When bis(2,4-dimethylpentadienyl)ruthenium adsorbed on a full inhibitor layer of bis(dimethylamino)dimethylsilane (bound by SiMe2(NMe2)2 + H* → SiC4H12N* + C2H7N; 0.7 per nm²) on methylated a-SiO2 (SiOCH model) with 2.8 Si-CH3 and 1.4 OH per nm² (1.45 nm² surface unit cell) is calculated with transition-state theory on r²SCAN+rVV10 (remark: not checked against measurements; one patch of a glass that a learned potential made; the slab may have a lower form; with estimated vibrations), the activation energy of non-dissociative desorption at 250 °C (Arrhenius) is 0.62 eV, the log10 of the pre-exponential factor for molecular desorption in s⁻¹ at 250 °C is 18.9, the lg(k_des/s⁻¹), molecular desorption, T = 150 °C is 11.6 and the lg(k_des/s⁻¹), molecular desorption, T = 250 °C is 13.0. When an O atom (of a hydroxyl; neighbours In at 2.13 Å (which has 5 O), In at 2.19 Å (6 O); H at 0.979 Å; 0.98 Å from the defect) at interstitial H (charge +1; as a hydroxyl; nearest metals Zn at 2.3 Å, In at 2.5 Å, In at 2.6 Å, Ga at 2.8 Å and Zn at 3.0 Å) in amorphous-phase InGaZnO4 is calculated with r2SCAN (remark: not checked against measurements; a learned potential made the glass; without the cell's charged background, about 0.2 eV higher per unit of positive charge; with the core hole its sign may differ), the ΔE_B(O 1s, initial state) with respect to the pristine-film O average is 0.34 eV and the O 1s binding energy shift in the initial-state approximation, relative to the same atom without the defect is 0.83 eV.